According to PBE, spinel hafnium(IV) nitride has an energy of formation of -1.57 eV/atom.
At the r²SCAN level, double perovskite Mn2FeReO6 shows an energy of formation of -1.75 eV/atom.